Computed values

| Compound | Space group | System | Functional | Result |
|---|---|---|---|---|
| rhombohedral Y<sub>2</sub>BiScO<sub>6</sub>(0001) | R-3 | - | the study of adsorption in HSE06 (starting from r2SCAN's structures) | H<sub>2</sub>O adsorption energy (HSE06) -0.39 eV |
| tetragonal Pb<sub>2</sub>BeSi<sub>2</sub>O<sub>7</sub>(001) | P-42<sub>1</sub>m | - | the study of adsorption in HSE06 (starting from r2SCAN's structures) | H<sub>2</sub>O adsorption energy (HSE06) -0.45 eV |
| zircon-type LuVO4 | I41/amd | (100) surface | the study of adsorption in HSE06 (starting from r2SCAN's structures) | H<sub>2</sub>O adsorption energy (HSE06) -0.77 eV; NH<sub>3</sub> adsorption energy (HSE06) -0.91 eV; HSE06 adsorption energy difference (H<sub>2</sub>O minus NH<sub>3</sub>) 0.14 eV |
| monoclinic Ca<sub>2</sub>Zr<sub>3</sub>O<sub>8</sub>(100) | C2/m | - | the study of adsorption in HSE06 (starting from r2SCAN's structures) | H<sub>2</sub>O adsorption energy (HSE06) -0.87 eV |